Simulation summary

With r²SCAN+U, we obtain for monoclinic URbF$_5$ (P2$_1$/c, No. 14) an electron density-of-states effective mass of 17 mₑ, an effective density of states for electrons at T = 300 K of 1.8e+21 cm⁻³, an energy distance to the next-lowest conduction band with the same spin orientation of 0.00 eV, an absolute energy difference between the majority- and minority-spin conduction band edges of 0.93 eV, a valence-band hole effective mass of 27 mₑ and a valence band DOS mass of 13 mₑ.